RPBE//rev-vdW-DF2 predicts that the reaction Ta(CH3)3Cl2(g) + 7 SiH4(g) → TaSi2(s) + 3 SiH3CH3(g) + 2 SiH3Cl(g) + 13/2 H2(g) (remark: this method missed its lab check, putting depositions too far uphill) has an electronic energy of reaction of -2.81 eV, a Gibbs free energy change at 200 °C for gaseous reactants and products each at 1 bar of -4.60 eV, a Gibbs free energy change at 300 °C for gaseous reactants and products each at 1 bar of -4.95 eV and a Gibbs free energy change at 400 °C for gaseous reactants and products each at 1 bar of -5.32 eV.
r²SCAN gives gallium monoarsenide (space group F-43m) (shear plane (110), shear direction [1-10], remaining stresses zero) a relative change in shear-plane spacing at 21% shear strain of -2.1 %, a relative change in shear-plane spacing at 24.5% shear strain of -2.9 %, a relative change in shear-plane spacing at 28% shear strain of -3.9 %, a relative change in shear-plane spacing at 31.5% shear strain of -5.0 %, a relative change in shear-plane spacing at 35% shear strain of -6.3 % and a relative change in shear-plane spacing at 38.5% shear strain of -7.5 %.
r2SCAN+rVV10//rev-vdW-DF2 predicts that dissociation of adsorbed SiCl<sub>2</sub>F<sub>2</sub> into SiCl<sub>2</sub>F* and F* on Si-terminated Mo<sub>5</sub>Si<sub>3</sub>(110) (remark: the same calculation in rev-vdW-DF2 missed its lab check) has an energy barrier for the surface reaction from the adsorbed initial state of 1.03 eV and an E<sub>TS</sub> − E(gas-phase reactant) of 0.66 eV.
r²SCAN gives an O atom (bonded to 1 In and 3 Zn; 3.33 Å from the defect) at interstitial H (charge -1; as H on metal; nearest metals In at 1.9 Å, Zn at 1.9 Å, Zn at 3.0 Å, In at 3.1 Å and In at 3.3 Å) in amorphous phase of In-Ga-Zn-O with 5:1:6 cation stoichiometry (remark: not checked against measurements; a learned potential made the glass; usually not the lowest form at this charge; without the cell's charged background, about 0.2 eV higher per unit of positive charge; with the core hole its sign may differ) an initial-state O 1s core-level shift (CLS) from the mean O binding energy in the defect-free film of -0.68 eV and an initial-state contribution to the O 1s binding energy shift, referenced to the same atom with no defect present of -0.05 eV.
HSE06-D3(BJ)//r2SCAN+rVV10 predicts that the etch step (*O)3Si(OH) + HF(g) + H2O(g) → (*O)3SiF + H2O(g) + H2O(g) (HF replacing OH, with H2O as the proton's relay) on a-SiO<sub>2</sub> slab carrying 1.4 free OH per nm² of surface (reaction site: Si, initial bonds to O: 1.62, 1.64, 1.64 and 1.66 Å, bond broken: 1.62 Å, cell area: 1.45 nm²) (remark: r2SCAN+rVV10 missed its lab check on barriers; one patch of a glass that a learned potential made; one site of one small amorphous model; other bonds change too; the surface is metastable, as it has a lower form) has an E(TS) − E(separated reactants) of -0.32 eV, a backward activation energy E<sub>a</sub>,b (adsorbed products as reference) of 0.78 eV and an overall E<sub>a</sub> (max. rise from any state to a later one, incl. desorption) of 0.71 eV.
HSE06 on r2SCAN geometries gives an In atom (neighbours O at 2.09, 2.10, 2.11, 2.24, 2.30 and 2.31 Å; nearest metal Zn at 2.98 Å; 4.73 Å from the defect) at an O vacancy (charge +1; the missing O was bonded to 4 Zn; nearest metals Zn at 1.8 Å, Zn at 2.1 Å, Zn at 2.7 Å, Zn at 2.8 Å and Ga at 3.5 Å) in amorphous In-Ga-Zn oxide (In:Ga:Zn = 1:3:6) (remark: a learned potential made the glass; this form is never the stable one in HSE06) a s-projected atomic spin population (PAW sphere) of 0.002 electrons, an atomic p spin population (PAW sphere) of 0.000 electrons and a n<sub>d</sub>↑ − n<sub>d</sub>↓ in the atom's PAW sphere of 0.000 electrons.
r2SCAN + Boltzmann transport with a constant mean free path predicts that kingstonite (Rh<sub>3</sub>S<sub>4</sub>) (space group C2/m) (r2SCAN cell and atomic positions, with b > a > c) (remark: not checked against measurements) has a transverse orbital magnetoresistance Δρ/ρ at Bλ = 100 T nm (averaged over three axes) of 0.86 %, a transverse orbital magnetoresistance Δρ/ρ at Bλ = 1000 T nm (averaged over three axes) of 29 %, an orbital Δρ/ρ (B ∥ I, three-axis average, Bℓ = 100 T nm) of 0.47 % and an orbital Δρ/ρ (B ∥ I, three-axis average, Bℓ = 1000 T nm) of 20 %.
r²SCAN predicts that an extra Zn atom in hydrogenated amorphous carbon (a-C:H) with 36% H (charge 0, mean over cells) (remark: the glass is a bond-switching model) has a Bader atomic charge of Zn at the TS of the hop of 0.23 e, a total magnetic moment at the transition state of migration of 0 μ_B, a nearest-neighbour distance of Zn at the migration saddle point of 2.07 Å and a deformation energy of the glass at the diffusion transition state of 0.44 eV.
r²SCAN predicts that the F_O substitutional defect in the W(110)/m-HfO<sub>2</sub>(010)/W(110) heterostructure (interface 1, m-HfO<sub>2</sub> side, 9.7 Å from the electrode's surface plane, site bonded to 3 Hf, 9.4×10¹³ /cm²) (remark: one site in one model) has a defect charge state with E<sub>F</sub> aligned to the electrode Fermi level of 1 e, a defect-to-electrode electron transfer (Bader charge analysis) of 0.24, a QTAIM atomic charge of F of -0.81 e and a F–Hf bond length, the shortest bond of the F atom of 2.16 Å.
HSE06 (partly with r2SCAN force constants) + T-matrix and Boltzmann transport predicts that Ca on In's site in bixbyite In2O3 (space group Ia-3) (C2-symmetric In site, charge -1, no free-carrier scattering, 1e20 defects/cm³) (remark: the same calculation in r2SCAN missed its lab check on dopants that give free carriers; the defect's scattering is probably a little low) has a mean phonon-defect scattering rate at 0.5 THz (force-constant perturbation only) of 0.0038 ns⁻¹, a mean phonon-defect scattering rate at 1 THz (force-constant perturbation only) of 0.064 ns⁻¹, a mean phonon-defect scattering rate at 1.5 THz (force-constant perturbation only) of 0.39 ns⁻¹, a mean phonon-defect scattering rate at 2 THz (force-constant perturbation only) of 1.7 ns⁻¹, a mean phonon-defect scattering rate at 3 THz (force-constant perturbation only) of 12 ns⁻¹ and a mean phonon-defect scattering rate at 4 THz (force-constant perturbation only) of 16 ns⁻¹.
HSE06 gives Mg<sub>i</sub> diffusion in carbon (space group Fd-3m) (path: the lowest for long-range travel, charge +2) an E<sub>m</sub> of 2.18 eV.
r²SCAN predicts that a gallium dopant on a silicon site in 4H-carborundum (space group P6<sub>3</sub>mc) (site 2b, first coordination shell 4 × C, average site–C distance 1.89 Å) has a closest gallium–carbon distance, charge state 0 of 1.96 Å, a distance of the Ga atom from the lattice site, charge 0 of 0.11 Å, a closest gallium–carbon distance, charge state -1 of 1.99 Å and a distance of the Ga atom from the lattice site, charge -1 of 0.01 Å.
r²SCAN gives HfO<sub>2</sub>:(Lu,Ta) in the polar Pca2₁ phase, on 3.12% and 3.12% of cation sites respectively (zero stress, single Hf<sub>30</sub>LuTaO<sub>64</sub> SQS cell, homogeneous polarization switching with polar and spacer layers interchanged) (remark: not checked against measurements) an energy of the polarization-reversed state with respect to the starting state, for a fixed dopant arrangement of 0.1 meV per formula unit and a P<sub>s</sub> = ΔP/2 along the c axis of 51.9 μC/cm².
r2SCAN+rVV10 predicts that the reaction Si-CH3 + HF → Si-F + CH4 of one molecule with one Si-CH3 bond in a-SiCN:H with 39 at.% H (modeled as Si<sub>36</sub>N<sub>22</sub>C<sub>28</sub>H<sub>54</sub>) (a single typical 1.87 Å bond between the attacked Si (bound to 2 N, 2 C) and the leaving C (bound to 3 H, 1 Si, angles to the bond 107°, 111°, 115°)) (remark: not checked against measurements; the glass is a bond-switching model) has an encounter complex energy relative to the infinitely separated molecule and glass of 0.28 eV.
PBEsol + Kubo-Greenwood predicts that Si lattice sites left vacant at random in calcium disilicide (space group R-3m) (concentration 9% on the silicon sublattice, 6.1 per 100 sites overall, frozen ions, orientationally averaged) (remark: not checked against measurements; over 15% unsure, as the sampled cells differ; the true value may be far higher, owing to localization; functionals differ widely on it) has an electrical resistivity in the T → 0 limit of 294 μΩ·cm and a concentration-normalised residual resistivity of the defects of 49 μΩ cm per % of sites.
HSE06-D3//r2SCAN+rVV10 predicts that EtSH adsorbed on bare α-Al2O3(0001) (associative (non-dissociative) adsorption at 0.73 nm⁻²) (remark: not checked against measurements) has an adsorption energy E<sub>ads</sub> (negative = exothermic) of -1.54 eV.